Simulation summary

Cd3HgSe2Te2 (space group Pmm2) (-3% biaxial strain in the (001) plane) was studied in GGA-PBE, where its mean atomic volume equals 32.5 Å^3/atom.
LiZn₂InSe₄ (space group I-42m) (P = 0.5 GPa) was studied in LDA, where its computed minimum direct band gap equals 1.179 eV.